Simulation summary

Hf-Fe-Ga compound Hf5Fe4Ga (P4/mmm) by PBEsol => Debye temperature from elastic wave velocities 299.5 K
ordered Hg0.25Mg0.75Te (Pmm2) by PET-OMat-S (machine-learned potential) => Debye temperature from elastic wave velocities 155.2 K
Ti-Nb-Sn compound Ti2NbSn (Ama2) by PBEsol => Debye temperature from elastic wave velocities 281.7 K
cobalt palladium platinum selenide (CoPd2PtSe6) (R-3) by r2SCAN => Debye temperature from elastic wave velocities 231.4 K
zinc manganese niobium oxide (Zn2MnNbO6) (P1) by HSE06 => Debye temperature from elastic wave velocities 549.6 K
YHfNi2Al4 (Amm2) by PBEsol => Debye temperature from elastic wave velocities 451.9 K
magnesium silver iodide (MgAg2I4) (I-42m) by PBEsol+D3(BJ) => Debye temperature from elastic wave velocities 100.1 K
strontium palladium oxide (Sr2PdO4) (Pbam) by PBEsol => Debye temperature from elastic wave velocities 397.5 K
Ga2Al3PAs4 (Imm2) by PET-MAD-S 1.6 (machine-learned potential) => Debye temperature from elastic wave velocities 372.7 K
In2Ga3As4Sb (Imm2) by PET-OMat-S+D3(BJ) (machine-learned potential) => Debye temperature from elastic wave velocities 264.4 K
Ba3SiGe2O9 (R-3m) by r2SCAN => Debye temperature from elastic wave velocities 504.6 K
lanthanum zinc germanide (LaZnGe) (I-4m2) by PBEsol => Debye temperature from elastic wave velocities 331.4 K